{"formula": "PuCd₂HgO₆", "sg": "P1", "xc": "r2SCAN+U", "absolute value of the spin moment μS at the Pu site (SOC included) [μ_B]": 1.88, "net μ_spin (SOC) [μB per formula unit]": 1.91}
{"formula": "TiNbVSn", "sg": "F-43m", "xc": "DFT (r2SCAN)", "number of 3d electrons per titanium atom in filled states": 3.0, "Ti 3d-band center vs. EF (occupied states) [eV]": -1.74, "number of 4d electrons per niobium atom in filled states": 4.5, "Nb 4d-band center vs. EF (occupied states) [eV]": -2.10, "number of 3d electrons per vanadium atom in filled states": 3.9, "V 3d-band center vs. EF (occupied states) [eV]": -1.70}
{"formula": "TaZr₄Sc₃N₈", "sg": "R3̄m", "xc": "DFT (r2SCAN)", "wavelength at the reflectance minimum [nm]": 410, "minimum reflectance of the dip [%]": 8}
{"formula": "Mg₅LaCa₂", "sg": "I4/mmm", "xc": "DFT (r2SCAN)", "dNN(La–Mg) [Å]": 3.29, "shortest Mg–Mg distance [Å]": 3.29, "dNN(Ca–Mg) [Å]": 3.34}